First-principles data

Compound; System; Method; Remark; Result
clean Al(111) surface; "Cl atom (in Cl4Mo; bonded to Mo, and to Al of the surface; one of 2 alike) of the adsorbed product of the step MoCl5 → MoCl4* + Cl*, adsorbed at an areal density of 0.91/nm²"; r²SCAN+rVV10; the product may have lower forms; "Cl–Mo bond length 2.46 Å; bond length between adsorbate Cl and surface Al 2.31 Å; height z (z = 0 at the top heavy atom of the adsorbate-free surface) 2.6 Å"
clean RuAl(110) slab; Cl atom (bonded to Mo) of intact adsorbed MoCl5, adsorbed at an areal density of 1.00/nm²; r²SCAN+rVV10; at best metastable, as a reacted form is lower; "Cl–Mo bond length 2.35 Å; height z (z = 0 at the top heavy atom of the adsorbate-free surface) 4.7 Å"
clean W(110) surface; Cl atom (bonded to Mo) of intact adsorbed MoCl5, adsorbed at an areal density of 0.88/nm²; r²SCAN+rVV10; "may be in another magnetic state; at best metastable, as a reacted form is lower"; "Cl–Mo bond length 2.39 Å; height z (z = 0 at the top heavy atom of the adsorbate-free surface) 4.6 Å"
α-cristobalite SiO2 (101) with silanol number αOH = 4.9 nm⁻² (single silanols); "Cl atom (in Cl4HMoO; bonded to Mo; one of 4 alike) of the adsorbed product of the step O-H* + MoOCl4 → O-MoCl4(OH)*, adsorbed at an areal density of 0.61/nm²"; r²SCAN+rVV10; the product may have lower forms; "Cl–Mo bond length 2.31 Å; height z (z = 0 at the top heavy atom of the adsorbate-free surface) 1.9 Å"
Ru(0001), with a quarter layer of O in hcp hollows (2×2); "Cl atom (bonded to Mo; one of 2 alike) of intact adsorbed MoOCl4, coverage 0.99 per nm²"; r²SCAN+rVV10; at best metastable, as a reacted form is lower; "Cl–Mo bond length 2.30 Å; height z (z = 0 at the top heavy atom of the adsorbate-free surface) 2.6 Å"
O-covered Mo(110) (0.50 ML, threefold sites, 2×1); "Cl atom (in Cl3MoO; bonded to Mo) of reacted MoOCl4 (split into Cl3MoO (on Mo and O) and Cl (on Mo)), adsorbed at an areal density of 0.89/nm²"; r²SCAN+rVV10; other products may be lower; "Cl–Mo bond length 2.30 Å; height z (z = 0 at the top heavy atom of the adsorbate-free surface) 3.1 Å"
clean NiSi(010) surface (indexed in Pnma with b as the shortest axis); "Cl atom (bonded to Mo, and to Si of the surface; one of 2 alike) of intact adsorbed MoCl5, adsorbed at an areal density of 0.89/nm²"; r²SCAN+rVV10; "the thin slab distorts; the surface is metastable, as it has a lower form; partly dissociated, with a bond stretched by over 18%; at best metastable, as a reacted form is lower"; "Cl–Mo bond length 2.65 Å; bond length between adsorbate Cl and surface Si 2.21 Å; height z (z = 0 at the top heavy atom of the adsorbate-free surface) 2.0 Å"
clean GaN(10-10) slab; "Cl atom (in ClMoO2; bonded to Mo, and to Ga of the surface) of the adsorbed product of the step MoO2Cl2 → MoO2Cl* + Cl*, adsorbed at an areal density of 1.01/nm²"; r²SCAN+rVV10; the product may have lower forms; "Cl–Mo bond length 2.53 Å; bond length between adsorbate Cl and surface Ga 2.35 Å; height z (z = 0 at the top heavy atom of the adsorbate-free surface) 2.1 Å"
hydroxylated m-HfO2(-111) slab with 2.3 singly coordinated and 2.3 bridge-bonded OH groups per nm² of surface; Cl atom (bonded to Mo) of intact adsorbed MoO2Cl2, adsorbed at an areal density of 0.76/nm²; r²SCAN+rVV10; -; "Cl–Mo bond length 2.30 Å; height z (z = 0 at the top heavy atom of the adsorbate-free surface) 2.8 Å"
clean Co(0001) surface; "Cl atom (in Cl2MoO; bonded to Mo, and to Co of the surface) of the adsorbed product of the step MoO2Cl2 → MoOCl2* + O*, adsorbed at an areal density of 1.19/nm²"; r²SCAN+rVV10; the product may have lower forms; "Cl–Mo bond length 2.35 Å; bond length between adsorbate Cl and surface Co 2.37 Å; height z (z = 0 at the top heavy atom of the adsorbate-free surface) 2.6 Å"
clean (101) face of TiO2 in the anatase structure; "Cl atom (in ClMoO2; bonded to Mo, and to Ti of the surface) of the adsorbed product of the step MoO2Cl2 → MoO2Cl* + Cl*, adsorbed at an areal density of 0.86/nm²"; r²SCAN+rVV10; the product may have lower forms; "Cl–Mo bond length 2.30 Å; bond length between adsorbate Cl and surface Ti 2.88 Å; height z (z = 0 at the top heavy atom of the adsorbate-free surface) 1.9 Å"